We ran r2SCAN+rVV10 on Cu1 N2 Ti4 [No. 63] and found that its magnetization M is 0.0 Bohr magnetons per atom. We ran r2SCAN on a neutral vacancy on the oxygen sublattice in K1 O3 Ta1 [No. 221] (O-rich chemical potentials) and found that its ΔEf is 6.1 eV. We ran r2SCAN+rVV10 on Li2 Mg1 Pb1 [No. 225] and found that its bulk modulus K is 34 GPa. We ran r2SCAN+U+rVV10 on LiMo2O4 [Imma] and found that its largest atomic magnetic moment is 1.66 Bohr magnetons, its saturation magnetization is 0.00 T and its E(lowest non-FM order) − E(FM) is -116 meV per magnetic atom. When a palladium interstitial defect in N3 Sc2 Ti2 [No. 12] is calculated with r2SCAN, the binding energy of a single interstitial Pd atom is -2.76 eV, the excess volume of the cell with one added Pd atom over the pristine cell is 16.7 Å³ and the change in total magnetization of the cell upon insertion of one Pd atom is 0.00 Bohr magnetons. When Fe4 Mg3 O24 V6 [No. 2] is calculated with r2SCAN+U, the largest atomic magnetic moment is 3.96 Bohr magnetons, the saturation magnetization is 0.00 T and the E(lowest non-FM order) − E(FM) is -12 meV per magnetic atom. We ran r2SCAN+U+rVV10 on the (10-1) face of Magnéli phase V3O5 [No. 13] and found that its specific surface energy is 1.6 J m⁻². We ran r2SCAN on a helium interstitial defect in C1 Nb3 Si1 [No. 63] and found that its binding energy of a single interstitial He atom is -4.09 eV, its excess volume of the cell with one added He atom over the pristine cell is 5.0 Å³ and its change in total magnetization of the cell upon insertion of one He atom is 0.00 Bohr magnetons. We ran r2SCAN on S4 Si1 Zn2 [No. 82] (remark: no self-trapped carrier was found) and found that its self-trapping energy for holes is 0.00 eV. When O1 W64 [No. 119] (spin polarization neglected) is calculated with r2SCAN, the heat of formation is 0.0 eV/atom. We ran r2SCAN on the (110) face of Hf1 N1 Zr1 [No. 31] and found that its work function is 3.1 eV. We ran r2SCAN on the (111) face of Ba2 Ga1 Pr1 S5 [No. 69] (remark: perhaps lowered by a distortion) and found that its specific surface energy is 0.5 J m⁻². When BaCuInS3 [Cmcm] is calculated with DD-r2SCANH with spin-orbit coupling, the offset of the lowest direct gap above the band gap computed with DD-r²SCANH is 0.00 eV. When Ag3 P1 Te4 [No. 31] is calculated with r2SCAN, the shear modulus G is 13 GPa and the Young's modulus is 36 GPa. When tetragonal ZrAl3 is calculated with r2SCAN, the shear modulus G is 92 GPa and the Young's modulus is 215 GPa. When it is measured, the Young's modulus is 196 GPa (tetragonal). We ran r2SCAN on the (013) face of Ir1 Mg1 Ni1 [No. 74] and found that its specific surface energy is 1.9 J m⁻².